DFT results

## ordered Hf0.5Zr0.5O2 (P21, #4), W substituting for Zr (WZr), ordered alloy
r²SCAN with HSE06 band edges results
remark: the carriers may be the host's own; a charge may not be stable
lowest stable charge: -4 e